Computed values

- Si2BGe (space group C2/m, #12): DFT (r2SCAN) (remark: doubtful: a label or description may not fit the structure that was computed) volume 17.7 Å³ per atom
- NiAs-type MgS (space group P63/mmc): r2SCAN-L formation energy -1.59 eV per atom; vs observed: MgS (Fm-3m): formation enthalpy = -346 kJ/mol, or -1.79 eV/atom (298.15 K)
- V3S4Se2 (space group P3m1, #156): DFT (LDA) magnetic moment 0.26 μB per atom
- Ga6NP5 (space group P3m1, #156): DFT (r2SCAN) volume 18.8 Å³ per atom
- BaPbI (space group R-3m, #166): rev-vdW-DF2 bulk modulus 18 GPa
- CaAg2S2 (space group P-3m1, #164), at 20 GPa: DFT-PBEsol onset of strong absorption (10 per μm) 2.965 eV, reflectance at 589 nm 27.66 %, refractive index at 589 nm 3.197, extinction coefficient at 589 nm 0.249, refractive index at 193 nm 1.998, extinction coefficient at 193 nm 1.718
- ordered PbS0.6Se0.4 (space group Immm, #71): PET-MAD-S 1.6 (machine-learned potential) formation energy -0.69 eV per atom
- Hf2MoSe3Te3 (space group P3m1, #156): TM (remark: doubtful: it includes the strain energy of another functional's geometry) formation energy -0.79 eV per atom
- Ni3PO7 (space group R3m, #160): SevenNet-0 (machine-learned potential) (remark: not the ground state; doubtful: it relaxed to a cell whose proportions differ from the given one's by over 8%) volume 11.3 Å³ per atom
- TlPbBr3 (space group Pm-3m, #221): N12-SX theoretical band gap 2.10 eV
- Fe7Ni3 (space group C2/m): GAM density of states within about 0.2 eV of the Fermi level 0.890 states/eV per atom, spin polarisation near the Fermi level -71.27 %, largest spin moment on one atom 2.740 μB
- CdS (space group R3m): hybrid DFT (HSE06) electron effective mass 0.17 electron masses; vs observed: CdS (P63mc): electron mass = 0.2 m_e (0 K)